DFT results

## Ru (P63/mmc), isolated 0.7 nm thick (10-10) slab, atomic layers: 6, termination: Ru on both faces, cut 0.78 Å above the adjacent layer, top-face adsorbate: ordered H, 8.7 at./nm²
DFT-r2SCAN results
remark: not checked against measurements; magnetic here, unlike the bulk, perhaps spuriously
hydrogen adsorption energy ΔE_ads per adatom (referenced to ½ H2, negative if favorable, without zero-point correction): -0.67 eV

## α-As2Te3, tin-on-arsenic substitution, 4i site, CN = 6 (Te), mean d = 2.87 Å
r2SCAN+rVV10 results
nearest-neighbour Sn–Te distance, charge state +1: 2.87 angstrom
tin displacement from the lattice site in the +1 charge state: 0.12 angstrom
nearest-neighbour Sn–Te distance, charge state 0: 2.92 angstrom
tin displacement from the lattice site in the 0 charge state: 0.01 angstrom
nearest-neighbour Sn–Te distance, charge state -1: 2.97 angstrom
tin displacement from the lattice site in the -1 charge state: 0.09 angstrom

## CCHCHCHCCH2CH2CHO + O → CCHCHCHCCH2CH2CO + OH reaction with all species adsorbed on Rh(111)
optB88-vdW//rev-vdW-DF2 results
remark: the same calculation in rev-vdW-DF2 missed its lab check
activation energy Ea (reference: reactants adsorbed separately): 0.97 eV

## antifluorite Ir2P, relaxed using the r2SCAN functional
DFT-HSE06 results
remark: the lattice has imaginary phonons at 295 K in one or more functionals
vF (Fermi-surface average): 13.4 ×10⁵ m/s